Calculated properties

Q: What does rev-vdW-DF2 give for adsorbed NH on the (10$\bar{1}$5) surface of ruthenium (slab cell with a surface area of 1.35 nm²)?
A: The mean formation energy per adsorbate (0.7 per nm², against NH3(g) and H2(g)) is -0.70 eV, the mean formation energy per adsorbate (3.0 per nm², against NH3(g) and H2(g)) is -0.66 eV, the mean formation energy per adsorbate (5.9 per nm², against NH3(g) and H2(g)) is -0.53 eV, the mean formation energy per adsorbate (8.9 per nm², against NH3(g) and H2(g)) is -0.35 eV, the mean formation energy per adsorbate (11.8 per nm², against NH3(g) and H2(g)) is -0.14 eV and the mean formation energy per adsorbate (14.8 per nm², against NH3(g) and H2(g)) is 0.08 eV.

Q: What does RPBE//rev-vdW-DF2 give for adsorbed CHC on the (211) surface of iridium (slab cell with a surface area of 1.09 nm²)?
A: The mean formation energy per adsorbate (8.2 per nm², against CH4(g) and H2(g)) is 3.35 eV and the mean formation energy per adsorbate (9.1 per nm², against CH4(g) and H2(g)) is 3.49 eV.

Q: What does rev-vdW-DF2 give for an adlayer of N(CH3)2 on Si-terminated ZrSi2(021) (axes c < a < b) (0.92 nm² cell) (remark: not checked against measurements)?
A: The mean formation energy per adsorbate (1.1 per nm², against CH4(g), NH3(g) and H2(g)) is 0.46 eV, the mean formation energy per adsorbate (2.2 per nm², against CH4(g), NH3(g) and H2(g)) is 0.88 eV, the mean formation energy per adsorbate (3.3 per nm², against CH4(g), NH3(g) and H2(g)) is 1.02 eV, the mean formation energy per adsorbate (4.4 per nm², against CH4(g), NH3(g) and H2(g)) is 1.17 eV and the mean formation energy per adsorbate (5.5 per nm², against CH4(g), NH3(g) and H2(g)) is 1.39 eV.

Q: What does RPBE//rev-vdW-DF2 give for an adlayer of acac on Si-terminated CoSi2(111) (1.49 nm² cell, acac: acetylacetonate) (remark: not checked against measurements; the surface itself rearranges; the thin slab's top layer has slid)?
A: The mean formation energy per adsorbate (4.7 per nm², against CH4(g), H2O(g) and H2(g)) is 7.11 eV and the mean formation energy per adsorbate (5.4 per nm², against CH4(g), H2O(g) and H2(g)) is 7.40 eV.